Simulation summary

According to HISS, the (11-20) surface of Na2LiCoH6 [P-3m1] (7.5 Å film) has a VBM depth below vacuum of 6.7 eV.

According to HSEsol+SOC, a Bi_As center in CdSiPAs [I2_12_12_1, #24] (doped with 25% bismuth) has a computed maximum bandgap in the neighbourhood of the Fermi energy of 1.155 eV and a computed gap between the highest occupied and lowest unoccupied levels of 1.155 eV.

At the hybrid DFT (HSE06) level, a Cu_Nb center in niobium subcarbide [P-3m1, #164] (1 in every 18 substituted) shows an electronic density of states near the Fermi level (within about 0.4 eV) of 0.278 states/eV per atom.

According to DFT (r2SCAN), F substituting for O in La9Al3O2 [P-3m1] (1 in 4) has a substitution energy of 0.8 eV.

At the DFT (r2SCAN) level, a (0001) slab of Ni2Sn3 (thickness of about 12 Å, with substitution of the outermost Sn by Ge) shows a vacuum work function of 4.7 eV.

At the optB88-vdW level, a sheet of SnO2 [P-3m1] (3 layers) shows a hole effective mass (harmonic mean over directions) of 4.687 mₑ.

At the hybrid DFT (HSE06) level, a BaYZn2Ge2(11-20) slab [P-3m1, #164] (4.2 Å thick) (remark: doubtful: it includes the strain energy of another functional's geometry) shows a surface energy γ of 0.9 J/m².

At the DFT (r2SCAN) level, NiGe4 [P4/nbm, #125] (remark: doubtful) shows a volume per atom of 17 Å^3/atom.

According to hybrid DFT (HSE06), a B_N center in Nb2CN [Cmc2_1, #36] (1 in every 8 substituted) has a substitution energy of 3.7 eV.

According to DFT (r2SCAN), a Cd_Zn center (5-fold site) in La2Zn3AlGe4 [P-4m2, #115] (doped with 8.33% cadmium) has an electronic density of states near the Fermi level (within about 0.4 eV) of 0.338 states/eV per atom.

At the DFT (PBEsol) level, a Cu_Pd^{×} center in MgPd2Cu [P4/mmm, #123] (32-atom cell, μi = μi(pure element)) shows an E_form of 0.8 eV.

At the DFT (PBEsol) level, SrYAu2Zn2 [C2/m, #12] shows an electronic density of states near the Fermi level (within about 0.4 eV) of 0.646 states/eV per atom, a GH of 20.41 GPa, a Hill-averaged Young's modulus of 55.44 GPa, a ν_VRH of 0.358, a longitudinal wave velocity of the polycrystalline aggregate of 3.248 km s⁻¹ and a speed of sound (shear waves, polycrystal) of 1.528 km s⁻¹.

At the DFT (r2SCAN) level, a V_Si^{×} center (site 5 of 5) in Ge6Si5C3 [Cm, #8] (supercell of 28 atoms) shows an electronic density of states near the Fermi level (within about 0.4 eV) of 0.120 states/eV per atom.

According to hybrid DFT (HSE06), LaYFe2CGe2 [Cm, #8] (remark: doubtful: it includes the strain energy of another functional's geometry) has a formation energy per atom of -0.2 eV/atom.

At the DFT (PBEsol) level, a Mn_Ti center (3-fold site) in Hf2Ti3N4 [P-3m1, #164] (1 in every 12 substituted) shows a substitution energy of 1.7 eV.

At the hybrid DFT (HSE06) level, a Pt_In center in indium monobismuthide [P4/nmm, #129] (1 in every 16 substituted) shows an electronic density of states near the Fermi level (within about 0.4 eV) of 0.345 states/eV per atom.